TM run on HfZr4NbN6 [P3m1, no. 156], point defect Se_N (site 6 of 6), 1 in every 18 substituted (remark: doubtful: it includes the strain energy of another functional's geometry) finished: substitution energy E_sub = 3.34 eV